TASK on r2SCAN geometries run on CdTe (F-43m) with P on 1.56% of the Te sites (2.3×10²⁰ cm⁻³), periodic array of neutral dopants, at the undoped r2SCAN+rVV10 lattice, no spin-orbit coupling (remark: not checked against measurements) finished: free-hole density normalized to the dopant density (p/N_dop) = 1
r2SCAN with HSE06 band edges run on alpha-quartz GeO2 (P3121), Ag on Ge's site finished: zero-phonon line for electron capture in charge state 0 = 3.00 eV, lattice relaxation energy for electron capture by the 0 charge state = 0.84 eV, mean phonon energy E_ph for capture of an electron by the 0 charge state = 65 meV, classical barrier for nonradiative electron capture in the 0 charge state = 1.38 eV, photoluminescence linewidth at 300 K for recombination of a conduction-band electron with the defect in charge state 0 = 0.60 eV
r2SCAN+rVV10 run on β-Si3N4(10-10) carrying NH2 at 4.5 per nm² and NH at 4.5 per nm², with 0.8 NH2 per nm² converted to Br, 1.32 nm² slab cell finished: q_Si from Bader analysis before modification, averaged over surface Si that will bond to 1 added Br = 3.21 e, post-modification mean Bader charge of surface Si bound to 1 added Br = 3.11 e, d_bb(Si–N), mean over intact back bonds, before modification, surface Si bonded to 1 added Br = 1.733 angstrom, average length of the unbroken Si–N back bonds after surface modification, for surface Si atoms with 1 added Br attached = 1.715 angstrom
dielectric-dependent r2SCAN hybrid on r2SCAN geometries run on InP (F-43m), substitutional Cu on the In site at the In core of a Lomer dislocation, Burgers vector 1/2⟨110⟩, line along ⟨110⟩, glide plane (001), core structure: 5/7 ring, one defect per 16.7 Å of line (remark: the same calculation in r2SCAN missed its lab check in Si; may be much too strong, as the cell's other dislocations add to the shear; includes the potential of a charged line, which depends on the cell; the crystal between the cell's cores is strongly sheared) finished: defect–dislocation interaction energy at E_F = E_g/2 above the VBM, attraction counted as positive, charge +1 at the core and -2 in bulk = 1.00 eV
PBE0-D3(BJ)//ωB97X-D3(BJ) run on gas-phase dissociative electron attachment e⁻ + ScH(iPr)2 → ScH(iPr) + iPr⁻ (remark: not checked against measurements) finished: thermochemical onset at 0 K = 2.99 eV
r2SCAN+rVV10 run on tBuNH2 adsorbed on bare monoclinic HfO2(-111), coverage 0.76 × 10¹⁴ cm⁻², molecular state finished: energy cost of deforming the surface to its adsorbed geometry = 0.35 eV, adsorbate deformation energy = 0.08 eV, E_int between the deformed adsorbate and surface = -2.19 eV, ΔE_c,nl on adsorption (nonlocal dispersion term) = -0.45 eV
rev-vdW-DF2//r2SCAN+rVV10 run on OH-terminated α-cristobalite SiO2(101) (4.9 single silanols/nm²), etch step (*O)3SiF + HF(g) + NH3(g) → (*O)2SiF2 + *OH + NH3(g) (HF breaking the Si-O back bond, with NH3 as the proton's relay), 1.63 nm² slab cell (remark: r2SCAN+rVV10 missed its lab check on barriers) finished: activation energy E_a, referenced to the adsorbed state = 1.26 eV, transition state energy with respect to the separated reactants = -0.36 eV, reverse barrier from an intermediate = 0.35 eV
PBEsol run on Au (Fm-3m), C_i at the 1/2⟨110⟩ 60° dislocation, slip vector 1/2⟨110⟩ on (111), line sense along ⟨110⟩, one defect per 8.7 Å of dislocation length finished: C nearest-neighbour distance at the dislocation core = 2.05 angstrom, q_Löwdin(C) at the dislocation core = -1.02 e, core-centre distance of the minimum-energy site = 2.6 angstrom, excess Voronoi volume of the lowest-energy site, evaluated in the undecorated dislocation core = 2.9 %
harmonic transition-state theory on rev-vdW-DF2 run on reaction Hf(MeCp)2* → Hf(cyclo[C(CH2)CHCHCHCH])(MeCp)* + H* on Si-terminated HfSi(210) (axes b < c < a) (remark: this method missed its lab check on barriers; an adsorbate's ring lies on the surface, and has nearly left its metal; the barrier may be too low, as DFT didn't follow the whole path) finished: log10 of the backward rate constant in site⁻¹ s⁻¹ at 300 °C and unit coverages = 2.5
ωB97M-V//ωB97X-D3(BJ) run on the gas-phase ion-pair formation e⁻ + GaCl2(hmds) → GaCl(hmds)⁺ + Cl⁻ + e⁻, hmds: bis(trimethylsilyl)amido (remark: not checked against measurements) finished: thermochemical onset at 0 K = 7.20 eV
transition-state theory on r2SCAN+rVV10 run on glassy ZrSiO4, one Ar atom, at one cell's bottleneck, in a ring of 5 Zr, 4 Si and 9 O atoms, centred 1.83 Å from the nearest atom of the undisturbed glass, closest contact Ar to O 2.57 Å (remark: not checked against measurements; a learned potential made the glass; bonds of the glass change; uncertain by an order of magnitude or more; a real film may be far more permeable) finished: decadic logarithm of the gas permeability coefficient in mol·m⁻¹·s⁻¹·Pa⁻¹ for that cell at infinite dilution and 25 °C = -42.5, decadic logarithm of the gas permeability coefficient in mol·m⁻¹·s⁻¹·Pa⁻¹ for that cell at infinite dilution and 200 °C = -32.0, decadic logarithm of the gas permeability coefficient in mol·m⁻¹·s⁻¹·Pa⁻¹ for that cell at infinite dilution and 400 °C = -26.6, decadic logarithm of the gas permeability coefficient in mol·m⁻¹·s⁻¹·Pa⁻¹ for that cell at infinite dilution and 900 °C = -21.2
DD-PBE0 on HSE06 geometries run on monoclinic Ga2O3, substitutional titanium impurity at the gallium site paired with a substitutional zinc impurity at the gallium site (Ti_Ga–Zn_Ga), charge +1, spin 1/2, on the Ga site with 4 O at a mean 1.84 Å and the Ga site with 6 O at a mean 2.00 Å, about C1 symmetry, nucleus: Ga with 6 O at 1.93 to 2.07 Å, 2.04 Å from the atom with the most spin (remark: the sign means little, as η is near 1) finished: ⁶⁹Ga nuclear quadrupole coupling eQV_zz/h = 11.2 MHz
r2SCAN run on SiC (P63mc), Ta on Si's site at the Si core of the basal 90° Shockley partial, 4H polytype, Burgers vector 1/3⟨1-100⟩, line along ⟨11-20⟩, glide plane (0001), core structure: glide set, with the single-period reconstruction, one defect per 12.3 Å of line finished: Ta nearest-neighbour distance at the dislocation core (q = +1) = 2.03 angstrom, Löwdin charge on Ta at the dislocation core in charge state +1 = 1.28 e, distance from the dislocation core center to the most stable site, q = +1 = 2.4 angstrom, excess Voronoi volume of its most stable site in the clean dislocation core, for charge state +1 = 6.2 %
HSE06 on r2SCAN geometries run on amorphous 5:1:3 indium-gallium-zinc oxide, In atom (neighbours O at 2.11, 2.16, 2.17, 2.18, 2.29 and 2.30 Å; nearest metal Zn at 3.25 Å; 5.13 Å from the defect) at an O vacancy with one H 2.3 Å away (charge 0; as H on metal; the missing O was bonded to 3 In and 1 Zn; the metals nearest to the vacant site are In at 1.9 Å, In at 2.0 Å, In at 2.7 Å, Zn at 2.7 Å and In at 3.4 Å) (remark: a learned potential made the glass; the structure isn't a minimum in HSE06; this form is never the stable one in HSE06) finished: s-orbital spin population in the atom's PAW sphere = 0.003 electrons, p-orbital spin population in the atom's PAW sphere = 0.002 electrons, d-orbital spin population in the atom's PAW sphere = 0.001 electrons
r2SCAN+rVV10//rev-vdW-DF2 run on reaction Rh(MeCp)(chd)* → Rh(cyclo[C(CH2)CHCHCHCH])(chd)* + H* on Rh(111) precovered with 5.7 NH per nm², 1.57 nm² cell, chd: 1,3-cyclohexadiene (remark: the same calculation in rev-vdW-DF2 missed its lab check on clean surfaces' barriers; the barrier may be far too high, as the path may not begin at the reactant's lowest pose; the slab's lower magnetic state isn't used) finished: activation barrier relative to the adsorbed reactant = 0.87 eV
rev-vdW-DF2//r2SCAN+rVV10 run on clean W(110) surface after uptake of 7.1 Br atoms/nm², reaction Br(g) → Br(surface), 0.85 nm² slab cell (remark: r2SCAN+rVV10 missed its lab check) finished: integral reaction energy at this coverage, averaged from zero coverage = -3.69 eV